Simulation summary

compound  system  functional  remark  result
melt-quenched amorphous InGaZnO4 (quench rate 3 K/ps)  O atom (bonded to 2 In, 1 Ga and 1 Zn; 3.24 Å from the defect) at an O vacancy (charge 0; the missing O was bonded to 1 In, 1 Ga and 1 Zn; nearest metals Zn at 1.5 Å, In at 1.6 Å, Ga at 2.6 Å, Ga at 3.3 Å and In at 3.7 Å)  r2SCAN meta-GGA  such values missed their lab check; a learned potential made the glass  nuclear quadrupole coupling constant C_Q of ¹⁷O 1.87 MHz; electric-field-gradient (EFG) asymmetry η 0.38
an O vacancy holding one H in amorphous In-Ga-Sn oxide (In:Ga:Sn = 4:1:1)  mean over sites  DD-PBE0  a learned potential made the glass; not checked against measurements  ΔE_r per H, empty vacancy (charge 0) + H2(g) → filled vacancy (charge +1), Fermi level at the conduction-band minimum, negative = exothermic -0.25 eV; ΔE_r per H, empty vacancy (charge +2) + H2(g) → filled vacancy (charge +1), Fermi level at the conduction-band minimum, negative = exothermic -0.50 eV